Simulation summary

- AuAg3TeSe in R3, no. 146: r2SCAN+D4 (remark: doubtful: it includes the strain energy of another functional's geometry) enthalpy of mixing ΔH_mix from the R32 end members Ag3AuSe2 and Ag3AuTe2 -0.951 meV per atom